DFT results

PBEsol gives orthorhombic HfNbSi4Ti2 (Pmmm) a heat of formation of -0.53 eV per atom.

PBEsol gives rhombohedral Al3InO6 (R3) a heat of formation of -2.68 eV per atom.

PBE gives Ga5P2As2Sb (I-4m2) a heat of formation of -0.30 eV per atom.

PET-OMAD-S (machine-learned potential) gives hexagonal C2NbTa (P-6) a heat of formation of -0.16 eV per atom.